Computed values

formula; symmetry; functional; result
C₁₁H₁₃N₅O₄; No. 4; r2SCAN+rVV10; ΔHf -0.24 eV atom⁻¹
Fe-Co compound FeCo₃; No. 11; r²SCAN; "mean Bader charge on iron atoms 0.20 e; mean Bader charge on cobalt atoms -0.07 e"
YAgO; Cmce; r²SCAN; ΔHf -2.21 eV atom⁻¹
Mg-Ir compound Mg₂Ir; No. 63; r²SCAN; "absorption cross section per particle volume (C_abs/V) for a small sphere immersed in water, 400 to 700 nm 17 μm²/μm³; absorption cross section per particle volume (C_abs/V) for a small sphere immersed in water, 700 to 1350 nm 4.8 μm²/μm³"
gold zirconium germanide Au₂ZrGe; No. 123; r²SCAN; "elastic constant C11 184 GPa; elastic constant C12 149 GPa; elastic constant C13 101 GPa; elastic constant C33 153 GPa; elastic constant C44 36.5 GPa; elastic constant C66 97.1 GPa"
Yb₂SiO₄(CO₃); No. 2; HSE06; calculated energy gap 4.33 eV
LaRhGa; P-62m; r²SCAN; ΔHf -0.85 eV atom⁻¹
Ti-Ni-Ga compound TiNi₄Ga₃; No. 123; r²SCAN; "mean Bader atomic volume of titanium 9.2 Å3; mean Bader atomic volume of nickel 12.8 Å3; mean Bader atomic volume of gallium 12.4 Å3"